Calculated properties

formula & case & functional & remark & thermochemical onset at 0 K [eV] \\
\hline
the gas-phase ion-pair formation e⁻ + ZrCl2(NH2)2 → ZrCl(NH2)2⁺ + Cl⁻ + e⁻ & - & ωB97M-V//ωB97X-D3(BJ) & not checked against measurements & 7.93 \\
gas-phase dissociative ionization e⁻ + WOCl4(NHMe2) → WOCl4 + HNMe2⁺ + 2 e⁻ & - & B2GP-PLYP-D3(BJ)//ωB97X-D3(BJ) & not checked against measurements & 9.35 \\
gas-phase ion-pair formation e⁻ + ZrCl(OMe)2 → Zr(OMe)2⁺ + Cl⁻ + e⁻ & - & B2GP-PLYP-D3(BJ)//ωB97X-D3(BJ) & not checked against measurements & 7.67 \\
gas-phase reaction e + Si(CF$_{3}$)F → CF$_{3}$⁺ + SiF + 2e & - & r²SCAN-D4//ωB97X-D3(BJ) & not checked against measurements & 11.89 \\
H⁻ production by DEA to gas-phase CH2(SiCl3)2 with SiCl3CHSiCl3 as the neutral fragment & parent molecule: bis(trichlorosilyl)methane & ωB97M-V//ωB97X-D3(BJ) & not checked against measurements & 3.52 \\
gas-phase dissociative ionization e⁻ + WF5(NHMe) → WF4(NHMe)⁺ + F + 2 e⁻ & - & ωB97M-V//ωB97X-D3(BJ) & not checked against measurements & 12.62 \\
the gas-phase dissociative electron attachment e⁻ + GeMe3(tBu) → GeMe2(tBu) + CH3⁻ & - & PBE0-D3(BJ)//ωB97X-D3(BJ) & not checked against measurements & 3.40 \\
gas-phase dissociative electron attachment e⁻ + SiMe4 → SiMe3⁻ + CH3 & - & PBE0-D3(BJ)//ωB97X-D3(BJ) & not checked against measurements & 3.07 \\
dissociative electron attachment to gas-phase IrH(PF$_{3}$)$_{4}$ forming PF$_{3}$⁻ and IrH(PF$_{3}$)$_{3}$ & - & B2GP-PLYP-D3(BJ)//ωB97X-D3(BJ) & not checked against measurements & 2.29 \\
the gas-phase dissociative electron attachment e⁻ + WCl5(NHMe) → WCl4(NHMe) + Cl⁻ & - & PBE0-D3(BJ)//ωB97X-D3(BJ) & not checked against measurements & -1.46 \\
OH⁻ formation from AlCl2(OH) by gas-phase DEA with loss of neutral AlCl2 & - & PBE0-D3(BJ)//ωB97X-D3(BJ) & not checked against measurements & 3.59 \\
the gas-phase ion-pair formation e⁻ + YCl2Br → YCl2⁺ + Br⁻ + e⁻ & - & B2GP-PLYP-D3(BJ)//ωB97X-D3(BJ) & not checked against measurements & 8.01 \\
the gas-phase dissociative ionization e⁻ + GaH(NH3) → Ga(NH3)⁺ + H + 2 e⁻ & - & PBE0-D3(BJ)//ωB97X-D3(BJ) & not checked against measurements & 7.73 \\
gas-phase dissociative ionization e⁻ + InH2(iPr) → InH2⁺ + iPr + 2 e⁻ & - & CCSD(T)//ωB97X-D3(BJ) & not checked against measurements & 9.04 \\
the gas-phase dissociative ionization e⁻ + Se(vinyl)2 → Se(vinyl)⁺ (rearranged) + C2H3 + 2 e⁻ & - & PBE0-D3(BJ)//ωB97X-D3(BJ) & not checked against measurements; a ground state's spin is unsure & 11.48 \\
gas-phase dipolar dissociation e⁻ + La(OH) → La⁺ + OH⁻ + e⁻ & - & CCSD(T)//ωB97X-D3(BJ) & not checked against measurements; an atom's spin-orbit lowering may be too small & 9.33 \\